First-principles data

orthorhombic Pt2CuIn (Pmmm) was studied in PET-OMat-S (machine-learned potential) (remark: without LO-TO splitting), where its highest zone-center phonon equals 180 cm⁻¹.

Within MACE-MPA-0 (machine-learned potential), Z-phase TaCrN (P4/nmm) (-0.5% biaxial strain in the (100) plane) is found to have a lowest optical phonon at the zone centre (negative if imaginary) of 74.91 cm⁻¹.

Within rVV10, WSnSe3Te (P3m1) is found to have a density of states within about 0.4 eV of the Fermi level of 0.388 states/eV per atom.

cubic BeCd3S4 (P-43m) (lattice parameters set to BeZn3S4 values) was studied in GLLB-SC, where its computed smallest direct gap equals 3.880 eV.